Simulation summary

crystal; space group; functional; unit-cell edge length a [Å]; unit-cell edge length c [Å]; ρ [g/cm³]; mean nearest-neighbor separation [Å]; shortest bond length from Cu to its first coordination sphere [Å]; d_max from Cu to its first coordination shell [Å]
hexagonal Au1 Cu1 Sn2; P-6m2, no. 187; PBE; 4.310; 10.71; 9.596; 2.687; 2.481; 2.780